DFT results

| Compound | Space group | Theory | Result |
|---|---|---|---|
| C10H6Cl6CuN2 | C2/c | r2SCAN+rVV10 | effective mass of holes in the a direction 4.9 m₀; hole mass along the b-axis 15 m₀ |
| AuKCsP | P2₁/m | r2SCAN+rVV10 | hole mass along the b-axis 1.7 m₀; effective mass of holes in the a direction 2.3 m₀; hole effective mass perpendicular to the ab plane 21 m₀ |
| Cu₂AgPS₄ | I-42m | r²SCAN | effective mass of holes in the a–b plane 1.1 m₀; m_h* along c 0.94 m₀ |
| C₄H₁₆Cl₆N₂Ti | Pnnm | r2SCAN+rVV10 | m_h* along c 1.2 m₀; effective mass of holes in the a direction 32 m₀ |
| Cs2AgNbS4 | Fddd | r2SCAN+rVV10 | effective mass of holes in the a direction 0.98 m₀; m_h* along c 1.8 m₀; hole mass along the b-axis 5.9 m₀ |
| IrLa₂O₆ | P2₁/c | r²SCAN | hole mass along the b-axis 5.1 m₀; hole effective mass at 13° from the c axis 11 m₀; m_h* (13° from a*) 18 m₀ |
| SnB5O7F3 | Cmc21 | r²SCAN | m_h* along c 1.7 m₀; effective mass of holes in the a direction 3.2 m₀; hole mass along the b-axis 3.5 m₀ |
| HfF₄ (hafnium tetrafluoride) | C2/c | r²SCAN | hole effective mass at 5° from [10−1] 3.4 m₀; hole mass along the b-axis 8.2 m₀; hole effective mass at 24° from [101] 16 m₀ |
| MnZnRbCl₅ | C2/c | r2SCAN+U+rVV10 | hole effective mass at 2° from the c axis 2.4 m₀; m_h* (2° from a*) 35 m₀; hole mass along the b-axis 43 m₀ |
| La2NiAlO6 | C2/m | r2SCAN+U | m_h* (15° from a*) 1.1 m₀; hole effective mass at 15° from the c axis 3.0 m₀; hole mass along the b-axis 5.4 m₀ |
| TiMn₂S₆ | C2/m | r2SCAN+rVV10 | hole effective mass at 25° from [101] 0.26 m₀; hole mass along the b-axis 0.44 m₀; hole effective mass at 15° from [10−1] 8.2 m₀ |
| TlRbSe₅ | Cm | r2SCAN+rVV10 | hole mass along the b-axis 0.38 m₀; hole mass 12° off the ab-plane normal 0.51 m₀; m_h* (12° from a) 1.5 m₀ |
| SiTeS | P2₁/c | r2SCAN+rVV10 | m_h* (7° from a*) 1.5 m₀; hole mass along the b-axis 2.0 m₀; hole effective mass at 7° from the c axis 2.6 m₀ |
| AgDyRaS₃ | C2/m | r2SCAN+rVV10 | hole mass along the b-axis 0.40 m₀; m_h* along c 0.77 m₀; effective mass of holes normal to the (100) plane 16 m₀ |
| ErPrNa₂Te₄ | P2/m | r2SCAN+rVV10 | effective mass of holes in the a direction 0.40 m₀; hole mass along the b-axis 0.42 m₀; hole effective mass perpendicular to the ab plane 2.1 m₀ |
| W₂Fe₂Ca₃O₁₂ | Pm | r2SCAN+U | hole mass along the b-axis 1.8 m₀; m_h* (9° from a) 4.9 m₀; hole mass 9° off the ab-plane normal 12 m₀ |